compound	space group	case	method	remark	result
infinite-layer SrCuO2	P4/mmm, No. 123	-	DFT-LDA	-	electronic DOS in a window of about ±0.4 eV centered on the Fermi energy 0.231 states/eV per atom
tetragonal TiBi4 intermetallic	P4/mcc, No. 124	(101) facet, slab thickness = 8.9 Å	vdW-DF3-opt1	doubtful: it includes the strain energy of another functional's geometry	γ_surf 0.65 J/m2
AgIn5	P4/mmm	(110) surface, 6.9 Å film	rMS-RPBEl	doubtful	electronic DOS in a window of about ±0.2 eV centered on the Fermi energy 0.318 states/eV per atom
PbZr3O7	P21/m	F substituting for O (site 6 of 7), 1 in 28	DFT (PBEsol)	-	calculated largest gap near EF 2.453 eV; calculated E_gap (HOMO-LUMO) 0.224 eV
monoclinic InAl3AsSb3	Cm, No. 8	-	DFT-LDA	-	hole conductivity effective mass (directional harmonic mean) 0.121 m_e
full-Heusler Co2FeAl	-	vanadium at the cobalt position, 1 in every 16 substituted	DFT (PBEsol)	doubtful	electronic DOS in a window of about ±0.4 eV centered on the Fermi energy 0.474 states/eV per atom; spin polarization near EF -2.17 %; total spin magnetic moment of the cell 35.73 Bohr magnetons; maximum local spin moment 2.744 Bohr magnetons
orthorhombic Mo12IrNiAl2 intermetallic	Pmm2, No. 25	-	r2SCAN meta-GGA	doubtful: the average over energy may be far from the value at the Fermi level itself, and can even change the other way	electronic DOS in a window of about ±0.4 eV centered on the Fermi energy 0.774 states/eV per atom
tetragonal PdNi4 intermetallic	I4/mmm, No. 139	(110) facet, slab thickness = 9.0 Å	HISS	-	calculated E_gap 0.00 eV
LaTaGe	P4/nmm	(100) surface, 4.0 Å film	r2SCAN+SOC	doubtful: it includes the strain energy of another functional's geometry	γ_surf 1.55 J/m2
tetragonal LaRhNiGa2 intermetallic	P4/nmm, No. 129	(100) facet, slab thickness = 8.5 Å	r2SCAN meta-GGA	-	electronic DOS in a window of about ±0.2 eV centered on the Fermi energy 0.683 states/eV per atom
orthorhombic LaAuCuGa2 intermetallic	Cmme, No. 67	zinc at the gold position, 1 in every 6 substituted	AM05	doubtful: it includes the strain energy of another functional's geometry	ΔE_sub 0.28 eV
Sc3Ir6Al2Ga19	P1	far pair	DFT (PBEsol)	-	electronic DOS in a window of about ±0.4 eV centered on the Fermi energy 0.420 states/eV per atom
monoclinic scandium indium aluminum nitride (ScInAlN3)	C2/c, No. 15	(010) facet, slab thickness = 14.0 Å	r2SCAN meta-GGA	doubtful: the gap is so narrow that the bands may be crossed or inverted	calculated E_gap 0.12 eV
tetragonal strontium lead selenide (Sr4PbSe5)	I4/m, No. 87	(100) facet, slab thickness = 9.8 Å	DFT (PBEsol)	-	ionization potential (IP) 4.32 eV
tetragonal W5Mo intermetallic	P4/mmm, No. 123	(110) facet, slab thickness = 6.7 Å	DFT (PBEsol)	doubtful	electronic DOS in a window of about ±0.2 eV centered on the Fermi energy 0.982 states/eV per atom
hexagonal yttrium tin carbide (Y2SnC)	P63/mmc, No. 194	(11-20) facet, slab thickness = 9.0 Å	DFT (PBEsol)	-	γ_surf 1.31 J/m2
monoclinic Mg2GeSiO6	P21/c, No. 14	-	DFT (PBEsol)	-	calculated lowest direct band-gap energy E_dir 4.177 eV
tetragonal TaRuPt2 intermetallic	P4/mmm, No. 123	molybdenum at the tantalum position, 1 in every 8 substituted	DFT (PBEsol)	-	electronic DOS in a window of about ±0.4 eV centered on the Fermi energy 0.576 states/eV per atom
hafnium zirconium tin sulfide (HfZrSn2S8)	-	(100) slab, around 12 angstroms thick, outermost sulfur swapped out for selenium	DFT (PBEsol)	-	mean nearest-neighbor separation 2.462 Å; thickness between the outermost atoms 11.94 Å; shortest interatomic distance between a substituted site and the remainder of the film 2.503 Å
orthorhombic gold silver germanide (Au6Ag5Ge)	Immm, No. 71	-	PET-OMat-S (machine-learned potential)	-	minimum optical phonon frequency ω_min at the Γ point (imaginary modes negative) 35.29 cm⁻¹
orthorhombic ZrPtPd2 intermetallic	Cmcm, No. 63	-	DFT (PBEsol)	-	ΘD (elastic) 339.7 K
triclinic Lu5ScSe4S4	P1, No. 1	-	r2SCAN meta-GGA	-	mean bond length at the Lu site for 6-fold coordination 2.731 Å
tetragonal scandium iridium cobalt boride (ScIrCoB2)	I-4m2, No. 119	neutral vacant scandium site, 25 atoms per supercell, pure elements as reference	MACE-MPA-0 (machine-learned potential)	-	defect formation enthalpy ΔHf 3.71 eV
rhombohedral zinc indium fluoride (ZnInF6)	R-3, No. 148	(11-20) facet, slab thickness = 5.3 Å	r2SCAN+rVV10+SOC	-	electronic DOS in a window of about ±0.2 eV centered on the Fermi energy 1.021 states/eV per atom
tetragonal ordered NbW0.5Mo0.5	P4/mmm, No. 123	(110) facet, slab thickness = 6.8 Å	HSE06 hybrid DFT	-	electron work function 4.73 eV
monoclinic HfSnS2Se2	C2, No. 5	chlorine at the sulfur position (3-fold site), 1 in every 8 substituted	N12	doubtful: it includes the strain energy of another functional's geometry	ΔE_sub -0.94 eV
monoclinic zirconium niobium telluride (Zr2NbTe6)	C2/m, No. 12	-	DFT-LDA	-	electronic DOS in a window of about ±0.2 eV centered on the Fermi energy 0.537 states/eV per atom
half-Heusler HfIrSb	F-43m	Nb substituting for Hf, 1 in 16	DFT (PBEsol)	-	ΔE_sub 2.05 eV
monoclinic barium zinc phosphide (BaZnP)	C2/m, No. 12	(110) facet, slab thickness = 11.7 Å	BEEF-vdW	doubtful: it includes the strain energy of another functional's geometry	γ_surf 0.74 J/m2
CuC4N2H4Cl2	-	neutral carbon on the nitrogen site in a sheet, 26-atom simulation cell	HSE12	doubtful	calculated largest gap near EF 2.912 eV
tetragonal Nb4VRu intermetallic	P4/mmm, No. 123	platinum at the ruthenium position, 1 in every 4 substituted	PBEsol+DMFT	-	largest long-lived d-shell local moment in the paramagnetic state 0.307 Bohr magnetons; maximum equal-time d-shell moment 1.879 Bohr magnetons
Ti3RuZn2	P4/mmm	-	MACE-MPA-0 (machine-learned potential)	-	bulk modulus 134 GPa